First-principles data

SnFe3Ge2 (space group P6/mmm), -1.5% uniaxial strain along [11-20], other dimensions held | r2SCAN meta-GGA | average nearest-neighbor distance 2.518 Å | shortest center-to-vertex distance in the Fe coordination polyhedron 2.510 Å | longest center-to-vertex distance in the Fe coordination polyhedron 2.586 Å
Hg3Pb3SeTe5 (space group Pmm2), in the Cd3Hg3SeTe5 lattice | r2SCAN meta-GGA | average nearest-neighbor distance 2.767 Å | average of the 4 shortest interatomic distances from the Pb site 2.943 Å
Cu2Se3Ti (space group C2/m), in the Cu2HfSe3 lattice | r2SCAN meta-GGA | average nearest-neighbor distance 2.418 Å | average of the 9 shortest interatomic distances from the Ti site 2.741 Å
Pb2SSe2Sn2Te (space group Cm), (001) biaxial strain, ε = +3% | HSE06 hybrid DFT (remark: doubtful: the cells may differ in a second way, such as a distortion that only some of them made, so their differences needn't come from the stated change) | average nearest-neighbor distance 2.888 Å
TiPTe (space group Immm), on the lattice of TiPSe | r2SCAN meta-GGA | average nearest-neighbor distance 2.501 Å | average of the 4 shortest interatomic distances from the Te site 2.720 Å
NaHClBr (space group Cm), +1.5% biaxial strain in the (100) plane, other dimensions held | r2SCAN meta-GGA | average nearest-neighbor distance 1.909 Å
palladium selenate (space group C2/c), +3.6% [100] uniaxial strain, lateral dimensions fixed | DFT (PBEsol) | average nearest-neighbor distance 1.735 Å | shortest center-to-vertex distance in the O coordination polyhedron 1.683 Å | longest center-to-vertex distance in the O coordination polyhedron 1.686 Å
Al2LaSc (space group Fm-3m), in the LaScZn2 lattice | r2SCAN meta-GGA | average nearest-neighbor distance 3.092 Å | average of the 8 shortest interatomic distances from the Al site 3.092 Å
Sn7Ge4Si (space group P3m1), +2.4% biaxial strain in the (0001) plane, other dimensions held | r2SCAN meta-GGA | average nearest-neighbor distance 2.690 Å | shortest center-to-vertex distance in the Sn coordination polyhedron 2.634 Å | longest center-to-vertex distance in the Sn coordination polyhedron 2.842 Å
LiMoTa2 (space group P4/mmm), in the Ta2MoZn lattice | r2SCAN meta-GGA | average nearest-neighbor distance 2.765 Å | average of the 14 shortest interatomic distances from the Li site 2.959 Å
Ga2InP3 (space group P3m1), +1.6% biaxial strain parallel to (0001), zero out-of-plane strain | r2SCAN meta-GGA | average nearest-neighbor distance 2.404 Å | shortest center-to-vertex distance in the Ga coordination polyhedron 2.363 Å | longest center-to-vertex distance in the Ga coordination polyhedron 2.438 Å
CsH6IrPb (space group P3m1), in the RbPbIrH6 lattice | r2SCAN meta-GGA | average nearest-neighbor distance 1.882 Å | average of the 9 shortest interatomic distances from the Cs site 2.888 Å
spinel cadmium indate (space group Fd-3m), +2.4% biaxial strain parallel to (111), zero out-of-plane strain | HSE06 hybrid DFT | average nearest-neighbor distance 2.213 Å | shortest center-to-vertex distance in the Cd coordination polyhedron 2.230 Å | longest center-to-vertex distance in the Cd coordination polyhedron 2.254 Å
AsTeY2 (space group R3m), in the Sc2AsTe lattice | r2SCAN meta-GGA | average nearest-neighbor distance 2.779 Å | average of the 6 shortest interatomic distances from the Y site 2.852 Å
AlGaIn2P4 (space group Pmm2), in the In2GaAlAs4 lattice | r2SCAN meta-GGA | average nearest-neighbor distance 2.531 Å | average of the 4 shortest interatomic distances from the P site 2.552 Å
Ni2V (space group Immm), in the MoNi2 lattice | r2SCAN meta-GGA | average nearest-neighbor distance 2.533 Å | average of the 12 shortest interatomic distances from the V site 2.573 Å
K2PdSe2 (space group Cmc21), in the K2PdS2 lattice | r2SCAN meta-GGA | average nearest-neighbor distance 2.734 Å | average of the 2 shortest interatomic distances from the Se site 2.458 Å
Zr2CAs (space group R3m), on the lattice of Ti2CAs | r2SCAN meta-GGA | average nearest-neighbor distance 2.291 Å | average of the 3 shortest interatomic distances from the Zr site 2.200 Å
AlInO3 (space group R3m), -3.6% biaxial strain parallel to (11-20), zero out-of-plane strain | r2SCAN meta-GGA | average nearest-neighbor distance 1.877 Å | shortest center-to-vertex distance in the O coordination polyhedron 1.816 Å | longest center-to-vertex distance in the O coordination polyhedron 1.844 Å
C2InKO6 (space group R-3), +1.6% biaxial strain parallel to (0001), zero out-of-plane strain | r2SCAN meta-GGA | average nearest-neighbor distance 1.524 Å | shortest center-to-vertex distance in the K coordination polyhedron 2.771 Å | longest center-to-vertex distance in the K coordination polyhedron 2.771 Å
Hg2Cd3S2Te3 (space group Imm2), on the lattice of Hg2Zn3S2Te3 | r2SCAN meta-GGA | average nearest-neighbor distance 2.564 Å | average of the 4 shortest interatomic distances from the Cd site 2.583 Å
Sn2PbSiO8 (space group Imm2), on the lattice of Sn2GeSiO8 | DFT (PBEsol) | average nearest-neighbor distance 1.852 Å | average of the 6 shortest interatomic distances from the Pb site 2.071 Å
CuTl3Sb2Te2 (space group P-4m2), on the lattice of CuIn3Sb2Te2 | r2SCAN meta-GGA | average nearest-neighbor distance 2.733 Å | average of the 4 shortest interatomic distances from the Tl site 2.846 Å
LaPbSbO6 (space group P312), +2% biaxial strain in the (11-20) plane, other dimensions held | r2SCAN meta-GGA | average nearest-neighbor distance 2.083 Å | shortest center-to-vertex distance in the Pb coordination polyhedron 2.180 Å | longest center-to-vertex distance in the Pb coordination polyhedron 2.198 Å
1T-TiS2 (space group P-3m1), +3.38% shear strain between [11-20] and [1-100] | r2SCAN+D3(BJ) | average nearest-neighbor distance 2.400 Å | shortest center-to-vertex distance in the Ti coordination polyhedron 2.400 Å | longest center-to-vertex distance in the Ti coordination polyhedron 2.431 Å
CsF6GeLi (space group P312), +3% biaxial strain parallel to (0001), zero out-of-plane strain | HSE06 hybrid DFT | average nearest-neighbor distance 1.983 Å | shortest center-to-vertex distance in the F coordination polyhedron 1.810 Å | longest center-to-vertex distance in the F coordination polyhedron 1.810 Å
CsK3Au2Sb2 (space group Pm), on the lattice of CsK3Au2As2 | r2SCAN meta-GGA | average nearest-neighbor distance 3.038 Å | average of the 2 shortest interatomic distances from the Sb site 2.641 Å
Cl5Cs4Tl (space group I4), +2.4% [100] uniaxial strain, lateral dimensions fixed | r2SCAN meta-GGA | average nearest-neighbor distance 3.312 Å | shortest center-to-vertex distance in the Tl coordination polyhedron 2.985 Å | longest center-to-vertex distance in the Tl coordination polyhedron 3.360 Å
Pb5S5SeSn (space group P3m1), +3.6% biaxial strain parallel to (0001), zero out-of-plane strain | r2SCAN meta-GGA | average nearest-neighbor distance 2.951 Å | shortest center-to-vertex distance in the Se coordination polyhedron 3.025 Å | longest center-to-vertex distance in the Se coordination polyhedron 3.190 Å
Cl6GeK2 (space group I4/m), [100], [001] shear strain component = +4.5% | r2SCAN meta-GGA | average nearest-neighbor distance 2.525 Å | shortest center-to-vertex distance in the Cl coordination polyhedron 2.304 Å | longest center-to-vertex distance in the Cl coordination polyhedron 2.309 Å
CsSe2Y (space group R-3m), in the CsLaSe2 lattice | r2SCAN meta-GGA | average nearest-neighbor distance 3.174 Å | average of the 6 shortest interatomic distances from the Y site 2.984 Å
CdCu2PbS2Se2 (space group Fmm2), in the Cu2CdVS2Se2 lattice | r2SCAN meta-GGA | average nearest-neighbor distance 2.316 Å | average of the 4 shortest interatomic distances from the Pb site 2.561 Å